First-principles data

gas-phase reaction Y(dmp)3 → Y(dmp)2 + dmp, dmp: 3-dimethylaminopropyl by a collision-limit estimate on r2SCAN-D4//PBE0-D3(BJ) (remark: not checked against measurements; the functionals disagree widely) → upper limit of log10 k∞ (k∞ in s⁻¹) at 200 °C -11.9, upper limit of log10 k∞ (k∞ in s⁻¹) at 300 °C -6.0, upper limit of log10 k∞ (k∞ in s⁻¹) at 400 °C -1.9
the gas-phase reaction NbF2 → NbF + F by a collision-limit estimate on r2SCAN-D4//PBE0-D3(BJ) (remark: not checked against measurements) → upper limit of log10 k∞ (k∞ in s⁻¹) at 200 °C -54.2, upper limit of log10 k∞ (k∞ in s⁻¹) at 300 °C -41.8, upper limit of log10 k∞ (k∞ in s⁻¹) at 400 °C -33.2
gas-phase reaction Ga(Me-amd)3 → Ga(Me-amd)2 + Me-amd, Me-amd: N,N'-dimethylacetamidinato by a collision-limit estimate on ωB97M(2)//PBE0-D3(BJ) (remark: not checked against measurements) → upper limit of log10 k∞ (k∞ in s⁻¹) at 200 °C -19.9, upper limit of log10 k∞ (k∞ in s⁻¹) at 300 °C -12.8, upper limit of log10 k∞ (k∞ in s⁻¹) at 400 °C -7.8
the gas-phase reaction [MoI4]2 → 2 MoI4 by a collision-limit estimate on ωB97M(2)//PBE0-D3(BJ) (remark: not checked against measurements; a ground state's spin is unsure) → upper limit of log10 k∞ (k∞ in s⁻¹) at 200 °C 11.5, upper limit of log10 k∞ (k∞ in s⁻¹) at 300 °C 12.7
gas-phase reaction SnMe3(O2CH) → SnMe3 + O2CH by a collision-limit estimate on ωB97M-V//PBE0-D3(BJ) (remark: not checked against measurements) → upper limit of log10 k∞ (k∞ in s⁻¹) at 200 °C -27.3, upper limit of log10 k∞ (k∞ in s⁻¹) at 300 °C -19.2, upper limit of log10 k∞ (k∞ in s⁻¹) at 400 °C -13.5
gas-phase reaction LaCl2(OMe) → LaCl2 + OMe by a collision-limit estimate on ωB97M(2)//PBE0-D3(BJ) (remark: not checked against measurements) → upper limit of log10 k∞ (k∞ in s⁻¹) at 200 °C -36.3, upper limit of log10 k∞ (k∞ in s⁻¹) at 300 °C -26.8, upper limit of log10 k∞ (k∞ in s⁻¹) at 400 °C -20.2
the gas-phase reaction Bi(SH)3 → Bi(SH)2 + SH by a collision-limit estimate on r2SCAN-D4//PBE0-D3(BJ) (remark: not checked against measurements) → upper limit of log10 k∞ (k∞ in s⁻¹) at 200 °C -7.0, upper limit of log10 k∞ (k∞ in s⁻¹) at 300 °C -2.8, upper limit of log10 k∞ (k∞ in s⁻¹) at 400 °C 0.2
the gas-phase reaction Rh(acac)(chd) → Rh(chd) + acac, acac: acetylacetonato, chd: 1,3-cyclohexadiene by a collision-limit estimate on CCSD(T)//PBE0-D3(BJ) (remark: not checked against measurements; a structure keeps a stray imaginary mode) → upper limit of log10 k∞ (k∞ in s⁻¹) at 200 °C -29.1, upper limit of log10 k∞ (k∞ in s⁻¹) at 300 °C -20.2, upper limit of log10 k∞ (k∞ in s⁻¹) at 400 °C -14.0